Computed values

r2SCAN+rVV10 gives BiY2Se (R-3m, No. 166) an yttrium 4d density of states at the Fermi energy per eV per yttrium atom of 0.67, a bismuth 6s density of states at the Fermi energy per eV per bismuth atom of 0.005, a bismuth 6p density of states at the Fermi energy per eV per bismuth atom of 0.13 and a selenium 4p density of states at the Fermi energy per eV per selenium atom of 0.060. r2SCAN+U predicts that double perovskite ReFeMn2O6 has a Vzz(Mn) of -4.33 ×10²¹ V/m², an EFG asymmetry parameter η at the Mn site of 0.00, a Mn NQCC (absolute value) of 34.6 MHz, a highest NQR transition frequency for Mn of 10.4 MHz, a Vzz(Fe) of 13.2 ×10²¹ V/m² and an EFG asymmetry parameter η at the Fe site of 0.46. r2SCAN gives Zr4RuN2 (Cmcm) a maximum ρλ over the transport axes of 24.6 ×10⁻¹⁶ Ω m². r2SCAN predicts that RuPuB4 (Cmmm, No. 65) has a maximum ρλ over the transport axes of 90.9 ×10⁻¹⁶ Ω m². r2SCAN gives AlCrV6 (Pm-3, No. 200) a saturation magnetization of 0.028 T and an electron spin polarisation at εF of -29 %. HSE06 predicts that LiTlNbCl6 (P-31c) has a calculated lowest direct bandgap of 1.49 eV. r2SCAN predicts that IrSc4Ge8 (Pmm2, No. 25) has an electronic DOS at the Fermi energy of 0.36 per eV per atom. r2SCAN gives CaGaGe (Pnma) a ⟨V_Bader⟩(Ca) of 14.5 Å³, a ⟨V_Bader⟩(Ga) of 21.9 Å³ and a ⟨V_Bader⟩(Ge) of 28.5 Å³.